Computed values

WC gives AlCuSeTe (R3m) (remark: doubtful: it includes the strain energy of another functional's geometry) a formation energy per atom of -0.27 eV per atom.
LDA gives AgAl2Pd6 (Fmmm) (remark: doubtful: it includes the strain energy of another functional's geometry) a formation energy per atom of -0.54 eV per atom.
PBEsol predicts that SbAsTe3 (P1) has a formation energy per atom of -0.02 eV per atom.
r2SCAN+rVV10 predicts that MoS4Se2W2 (P-3m1) has a crystal density of 7.319 g/cm3, an average nearest-neighbor distance of 2.447 angstrom, a cell parameter a of 3.254 angstrom, a c of 18.55 angstrom and an average distance from the W site to its 6 nearest neighbors of 2.481 angstrom.
PBEsol predicts that MgAg2GeTe4 (P1) has a formation energy per atom of -0.21 eV per atom.
HISS gives IrRb4S4 (C2/m) (remark: not the ground state) a polycrystalline shear modulus in the Voigt-Reuss-Hill approximation of 9.55 GPa, an aggregate Young's modulus Y (VRH) of 24.64 GPa, a largest single-site spin moment (m_max) of 1.585 μB, a Poisson's ratio (Hill) of 0.289, a longitudinal wave speed c_L in a polycrystal of 2.913 km/s and a S-wave velocity of the polycrystalline material of 1.586 km/s.
MACE-MPA-0 (machine-learned potential) gives Al6Ge2Mn (P-62m) (remark: without LO-TO splitting) a highest-frequency Γ mode without LO–TO splitting of 307 cm⁻¹.
PET-OMAD-S (machine-learned potential) predicts that B2 RuGa (Pm-3m) (-1.5% biaxial strain in the (001) plane) has a lowest optical phonon frequency at Γ (imaginary shown as negative) of 226.1 cm⁻¹.
PET-OMat-S+D3(BJ) (machine-learned potential) gives Sb2TeSeS (C2/m) (remark: without LO-TO splitting) a highest-frequency Γ mode without LO–TO splitting of 215 cm⁻¹.
PBEsol predicts that CaF6LiLu (P3) (uniaxially strained by +0.8% along [1-100]) has an energy relative to the unstrained structure of 0.077 meV/atom and a uniaxial stress (tension positive) of 0.699 GPa.
MS2 gives CsTe4TlY2 (P-6m2) a calculated band-gap energy of 1.28 eV.
HSE06 gives Cu2SnSiH12 (P-1) a calculated band-gap energy of 0.00 eV.
PBEsol gives In3Te4 (C2/m) a cell volume per atom of 31.0 Å³ per atom.
HSE06 predicts that Pb2Mg2SSe3 (P4mm) (at 1.5 GPa) has a cell parameter a of 4.109 angstrom, a c of 11.38 angstrom, a crystal density of 6.323 g/cm3, an average nearest-neighbor distance of 2.666 angstrom, a min. S–1NN distance of 2.520 angstrom and a maximum first-shell bond length around sulfur of 2.520 angstrom.
PBEsol+D3 gives matlockite-type BaClF (P4/nmm) (lattice fixed to that of BaFBr) a calculated direct gap E_g,dir of 5.768 eV.
PBEsol predicts that wurtzite BeO (P63mc) (-3.6% uniaxial strain along [1-100]) has a m_e* of 0.60 m_0.
r2SCAN predicts that ordered Sr0.5Ca1.5IrAgN (Fmmm) has a calculated band-gap energy of 0.00 eV.
r2SCAN+D3(BJ) predicts that Pt3Nb2S8 (P-3m1) has a cell volume per atom of 24.7 Å³ per atom.
PBEsol predicts that MnN3Sr3 (P63/m) (-0.5% equibiaxial strain in (0001)) has a net magnetization of 0.17 μB/atom.
LDA predicts that CaCs2S4Zn2 (C2/m) (uniaxially strained by +1% along [010]) has a calculated direct gap E_g,dir of 2.225 eV.
PBEsol gives Pt8SeS7 (P1) a calculated band-gap energy of 0.19 eV.
TPSSh gives Ba2Lu2O5 (Ima2) (+1.5% biaxial strain in the (100) plane) a calculated direct gap E_g,dir of 3.516 eV.
MACE-MPA-0 (machine-learned potential) gives CaCu2O3 (Cmmm) a polycrystalline shear modulus in the Voigt-Reuss-Hill approximation of 45.68 GPa, an aggregate Young's modulus Y (VRH) of 119.2 GPa, a Poisson's ratio (Hill) of 0.305, a longitudinal wave speed c_L in a polycrystal of 5.774 km/s, a S-wave velocity of the polycrystalline material of 3.060 km/s and a Debye temperature from elastic wave velocities of 442.2 K.
HSE06 predicts that Al2Co8MoNb (P3m1) has a calculated band-gap energy of 0.00 eV.